Computed values

1. amorphous In-Zn oxide (In:Zn = 5:1), O atom (neighbours Zn at 2.03 Å (which has 4 O), In at 2.15 Å (5 O), In at 2.28 Å (5 O), In at 2.32 Å (5 O); 2.6 Å from the defect) at an O vacancy (charge +2; the missing O was bonded to 4 In and 1 Zn; nearest metals Zn at 2.2 Å, In at 2.5 Å, In at 2.6 Å, In at 2.7 Å and In at 2.8 Å), 1 eV broadening, energy scale calibrated to ZnO's measured peak: r2SCAN with a full core hole (remark: such values missed their lab check; a learned potential made the glass) onset of the O K-edge absorption (where the cross-section reaches 0.25 Mb) 531.39 eV, centroid of the O K-edge absorption (over 528 to 548 eV) 538.04 eV, peak energy of the O K-edge absorption (1st of 3 peaks) 533.5 eV, peak energy of the O K-edge absorption (2nd of 3 peaks) 536.7 eV, peak energy of the O K-edge absorption (3rd of 3 peaks) 539.6 eV
2. cubic In₂O₃, gold incorporated on the indium sublattice (AuIn), on the In site with 6 O neighbours at a mean 2.18 Å, net spin 0 μB at charge +2 and 1 μB at charge +1: HSE06 (remark: one charge is never the lowest (negative U)) mass-weighted displacement ΔQ between the charge states (+2/+1) 2.28 amu^½ Å, largest displacement of an atom between the charge states (+2/+1) 0.27 Å
3. initially bare rutile SnO₂(110) surface at HF coverage of 2.3 nm⁻², reaction HF(g) → HF(surface, split or whole), 1.29 nm² cell: RPBE//r2SCAN+rVV10 (remark: not checked against measurements; sensitive to the slab's thickness) mean reaction energy (from zero up to this coverage) -1.48 eV, mean reaction energy (from 1.6 per nm² up to this coverage) -1.43 eV
4. rutile TiO2 (space group P42/mnm), Tc on Ti's site, net spin 3 μB at charge 0 and 2 μB at charge -1: HSE06 (remark: depends on the cell's size; the host also self-traps holes; such energies were too low in their lab check) vertical emission energy if radiative (hole capture at charge -1) 2.04 eV